Simulation summary

Calculations on atomic H adsorbed on α-cristobalite SiO2(101) with 2.4 OSiMe3 and 2.4 OH per nm² (coverage 0.61 per nm²) with r²SCAN+rVV10 (remark: one of several forms of this termination; at best metastable, as a reacted form is lower in r2SCAN+rVV10) yield an adsorbate net charge from Bader analysis of 0.02 e, a change in vacuum level on adsorption of 0.00 eV and an absolute Hirshfeld spin moment of the adsorbate of 0.81 μ_B.
Calculations on HCO(ads) on Mo(110) with rev-vdW-DF2 yield a q_ads (Bader) of -1.18 e, a work function change upon adsorption at one adsorbate per 1.12 nm² of -0.06 eV and an ω_max of the adsorbate (harmonic) of 2935 cm^-1.
With rev-vdW-DF2, we obtain for Ru(cyclo[CCHCHCHCHCH]) on the Ru(101̄5) surface a q_ads (Bader) of -0.40 e, a work function change upon adsorption at one adsorbate per 1.35 nm² of -0.55 eV and an ω_max of the adsorbate (harmonic) of 3095 cm^-1.
With r²SCAN+rVV10, we obtain for EtNH2 adsorbed on hydroxylated anatase TiO2(001), with 4.7 terminal OH per nm² (coverage 0.78 per nm², intact) (remark: the real surface's reconstruction is left out; at best metastable, as a reacted form is lower in r2SCAN+rVV10) an adsorbate net charge from Bader analysis of 0.15 e and a change in vacuum level on adsorption of -0.61 eV.
Calculations on acetone adsorbed on bare θ-TaN(0001), ending in Ta (coverage 1.12 per nm², intact) with r²SCAN+rVV10 (remark: the surface is metastable, as it has a lower form) yield an adsorbate net charge from Bader analysis of -1.12 e and an adsorbate-induced work function change of -0.86 eV.
Calculations on HCOOH adsorption on AlN(0001) covered by NH₂ on 0.75 and NH₃ on 0.25 of the top Al atoms (coverage 1.00 per nm², intact) with r²SCAN+rVV10 (remark: the slab has an unscreened polarization field; at best metastable, as a reacted form is lower in r2SCAN+rVV10) yield an adsorbate net charge from Bader analysis of -0.10 e and a change in vacuum level on adsorption of 0.34 eV.
With r²SCAN+rVV10, we obtain for CO adsorbed on bare Ni(111) (coverage 1.20 per nm², intact) an adsorbate net charge from Bader analysis of -0.42 e, an adsorbate-induced work function change of 0.39 eV and an absolute Hirshfeld spin moment of the adsorbate of 0.10 μ_B.
With rev-vdW-DF2, we obtain for Ti(HF)NF₃ on the N/Ti-terminated (100) surface of TiN (remark: some starts fell apart, so it may be short-lived) a q_ads (Bader) of -1.38 e, a work function change upon adsorption at one adsorbate per 1.07 nm² of 1.22 eV and an ω_max of the adsorbate (harmonic) of 2571 cm^-1.
With r²SCAN+rVV10, we obtain for BuNH2 adsorbed on hydroxylated monoclinic ZrO2(-111), with 4.5 bridging OH per nm² (coverage 0.75 per nm², intact) (remark: a bond of the surface opens) an adsorbate net charge from Bader analysis of 0.06 e and a change in vacuum level on adsorption of -0.29 eV.
Calculations on W(NtBu)2(NMe2)2 adsorbed on bare Co(0001) (coverage 0.68 per nm², intact) with r²SCAN+rVV10 (remark: the program warned about an electronic state) yield an adsorbate net charge from Bader analysis of -0.24 e, an adsorbate-induced work function change of -1.76 eV and an absolute Hirshfeld spin moment of the adsorbate of 0.21 μ_B.
Calculations on AlH₂ on the Al/Ir-terminated (110) surface of IrAl with rev-vdW-DF2 (remark: a bond is so stretched that an adsorbate may be little more than its pieces) yield a q_ads (Bader) of 1.06 e, a work function change upon adsorption at one adsorbate per 1.02 nm² of -0.17 eV and an ω_max of the adsorbate (harmonic) of 1960 cm^-1.
With r²SCAN+rVV10, we obtain for SiH₃Cl on Si(111) terminated by one H atom per surface Si atom (coverage 0.87 per nm², intact) an adsorbate net charge from Bader analysis of 0.00 e and a change in vacuum level on adsorption of -0.08 eV.
Calculations on Me2S2 adsorbed on hydroxylated α-Al2O3(0001), with 15.3 bridging OH per nm² (coverage 0.73 per nm², intact) with r²SCAN+rVV10 yield an adsorbate net charge from Bader analysis of 0.02 e and a change in vacuum level on adsorption of 0.22 eV.
With rev-vdW-DF2, we obtain for CH on O-precovered Ir(111) (7.8 O/nm²) (1.03 nm² cell) a q_ads (Bader) of -0.22 e, a change in work function due to adsorption of -0.23 eV and an ω_max of the adsorbate (harmonic) of 3031 cm^-1.
Calculations on BMe3 adsorbed on amorphous HfO2 with 6.7 OH per nm² (coverage 0.84 per nm², intact) with r²SCAN+rVV10 (remark: one small patch, and a learned potential made the glass) yield an adsorbate net charge from Bader analysis of -0.05 e and a change in vacuum level on adsorption of 0.66 eV.
Calculations on SiH₂N(C(CH₃)(NCH(CH₃)₂))(CH(CH₃)₂) on Si-terminated CoSi₂(111) with rev-vdW-DF2 yield a q_ads (Bader) of -0.14 e, a work function change upon adsorption at one adsorbate per 1.49 nm² of -1.18 eV and an ω_max of the adsorbate (harmonic) of 3111 cm^-1.
With r²SCAN+rVV10, we obtain for C₂H₆ on the clean bixbyite In₂O₃(111) surface (coverage 0.56 per nm², intact) an adsorbate net charge from Bader analysis of 0.01 e and a change in vacuum level on adsorption of -0.20 eV.
Calculations on CCHCHCCHC(C)O(ads) on Rh(211) with rev-vdW-DF2 yield a q_ads (Bader) of -1.20 e, a work function change upon adsorption at one adsorbate per 1.07 nm² of -0.32 eV and an ω_max of the adsorbate (harmonic) of 3026 cm^-1.
Calculations on SiH₃SiH adsorbed on the (111) facet of NiSi₂ with Si as the terminating layer with rev-vdW-DF2 yield a q_ads (Bader) of 0.16 e, a work function change upon adsorption at one adsorbate per 1.15 nm² of -0.11 eV and an ω_max of the adsorbate (harmonic) of 2159 cm^-1.
Calculations on CF₃COOH adsorbed on the clean C54 TiSi₂(001) surface (coverage 0.64 per nm², intact) with r²SCAN+rVV10 (remark: the thin slab distorts; the surface is metastable, as it has a lower form) yield an adsorbate net charge from Bader analysis of -1.62 e and an adsorbate-induced work function change of 0.05 eV.
Calculations on TiCl₄ adsorbed on fluorinated rutile GeO₂(110) with 5.6 terminal and 5.6 bridging F per nm² (coverage 0.93 per nm², intact) with r²SCAN+rVV10 yield an adsorbate net charge from Bader analysis of 0.04 e and a change in vacuum level on adsorption of 0.08 eV.
Calculations on HfCp2Cl2 adsorbed on amorphous Si3N4 with 4.3 NH2 and 4.3 NH per nm² (coverage 0.86 per nm², intact) with r²SCAN+rVV10 (remark: one small patch, and a learned potential made the glass; the surface is metastable, as it has a lower form) yield an adsorbate net charge from Bader analysis of -0.02 e and a change in vacuum level on adsorption of 0.51 eV.
With r²SCAN+rVV10, we obtain for trisilylamine adsorbed on a free monolayer of h-BN (coverage 0.74 per nm², intact) an adsorbate net charge from Bader analysis of 0.00 e and a change in vacuum level on adsorption of 0.08 eV.
Calculations on Rh(CH₂CHCH₂) on the Al/Rh-terminated (110) surface of RhAl with rev-vdW-DF2 yield a q_ads (Bader) of -0.65 e, a work function change upon adsorption at one adsorbate per 1.01 nm² of -0.65 eV and an ω_max of the adsorbate (harmonic) of 3105 cm^-1.
With r²SCAN+rVV10, we obtain for TiCl₄ on (111)-oriented diamond with a single hydrogen atom bonded to every surface carbon (coverage 1.14 per nm², intact) (remark: the gap nearly closes, so it's sensitive to the cell and method) an adsorbate net charge from Bader analysis of -0.13 e and a change in vacuum level on adsorption of 0.57 eV.
With r²SCAN+rVV10, we obtain for MeSH adsorbed on W(110), with half a layer of O in threefold hollows (2×1) (coverage 0.88 per nm², intact) (remark: at best metastable, as a reacted form is lower in r2SCAN+rVV10) an adsorbate net charge from Bader analysis of 0.01 e and an adsorbate-induced work function change of -1.03 eV.